First-principles data

| Crystal | Case | Functional | Remark | Result |
|---|---|---|---|---|
| amorphous SiO2 with 4.1 OH per nm² | reaction O-H* + Ru(EtCp)2 → O-Ru(EtCp)* + EtCpH (Ru(EtCp)2 = bis(ethylcyclopentadienyl)ruthenium) at a full inhibitor layer of butyl(dimethylamino)dimethylsilane (bound by SiMe2(nBu)(NMe2) + H* → SiC6H15* + C2H7N; 2.1 per nm²), less one molecule per cell,, 1.45 nm² cell | HSE06-D3(BJ)//r2SCAN+rVV10 | not checked against measurements; an unconfirmed saddle; one patch of a glass that a learned potential made; the slab has a lower form | transition-state energy (relative to the separated reactants) 1.13 eV; activation barrier (from the adsorbed state) 2.30 eV |
| Ru(0001) (clean surface) | reaction HfCl4 → HfCl3* + Cl* at a full inhibitor layer of isopropanol (bound by iPrOH → C3H7O* + ½ H2; 3.8 per nm²), cell footprint 1.57 nm² | r2SCAN+rVV10 | not checked against measurements; the inhibitors move aside, over an unknown barrier; the top may be a constrained point on the way into the layer | transition-state energy (relative to the separated reactants) -0.21 eV; shift of the transition-state energy by the inhibitor (inhibited less uninhibited surface, each at its best site) 2.60 eV |
| a-Si₃N₄ surface bearing 4.3 NH₂ groups and 4.3 NH groups per nm² | reaction [C2H3O2]* + RuCp2 → C5H5* + [C2H3O2]Ru(C5H5) (RuCp2 = bis(cyclopentadienyl)ruthenium) at a full inhibitor layer of acetic acid (bound by AcOH + NH2* → C2H3O2* + NH3; 4.3 per nm²), less one molecule per cell,, cell footprint 1.16 nm² | optB88-vdW//r2SCAN+rVV10 | not checked against measurements; from a constrained structure, not a true saddle; its edge-sharing tetrahedra may be unusually reactive; one patch of a glass that a learned potential made; the slab has a lower form | transition-state energy (relative to the separated reactants) 3.76 eV; activation barrier (from the adsorbed state) 4.72 eV |